First-principles data

[DFT (r2SCAN)] MnP-type palladium monosilicide, Co in dilute solid solution (remark: it replaces Pd; with a chemical potential of -1.02 eV for the replaced atom): solution energy relative to the elemental solute = -0.69 eV
[DFT (r2SCAN)] CuZrSiAs (P4/nmm), P in dilute solid solution (remark: it replaces As; with a chemical potential of -0.36 eV for the replaced atom): solution energy relative to the elemental solute = -0.75 eV
[DFT (r2SCAN)] Pd2NiTe2 (Ibam), V in dilute solid solution (remark: it replaces Pd; with a chemical potential of -0.42 eV for the replaced atom): solution energy relative to the elemental solute = -0.61 eV
[DFT (r2SCAN)] Hf5C4N (Immm), Te in dilute solid solution (remark: it replaces N; with a chemical potential of -3.81 eV for the replaced atom): solution energy relative to the elemental solute = 4.21 eV
[DFT (r2SCAN)] SnCu3 (P6_3/mmc), Ca in dilute solid solution (remark: it replaces Sn; with a chemical potential of 0.0 eV for the replaced atom): solution energy relative to the elemental solute = -0.14 eV
[DFT (r2SCAN)] NiLaBN (P4/nmm), Ti in dilute solid solution (remark: it replaces Ni; with a chemical potential of -0.26 eV for the replaced atom): solution energy relative to the elemental solute = 0.33 eV
[DFT (r2SCAN)] tetragonal diiron boride, Ga in dilute solid solution (remark: it replaces Fe; with a chemical potential of -0.19 eV for the replaced atom): solution energy relative to the elemental solute = 0.80 eV
[DFT (r2SCAN)] tetragonal yttrium disilicide, In in dilute solid solution (remark: it replaces Si; with a chemical potential of 0.0 eV for the replaced atom): solution energy relative to the elemental solute = 0.57 eV